According to r2SCAN+D3(BJ), neutral V_Sr in Sr2CuO2Cl2 (I4/mmm) (supercell of 35 atoms) has a density of states within about 0.4 eV of the Fermi level of 0.186 states/eV per atom.
According to WC, Co_Sn in NiAs-type PtSn (substituted fraction x = 1/16) has a density of states within about 0.4 eV of the Fermi level of 0.469 states/eV per atom, a spin polarisation near the Fermi level of -21.58 %, a net spin moment of the cell of 2.09 μB and a largest spin moment on one atom of 1.996 μB.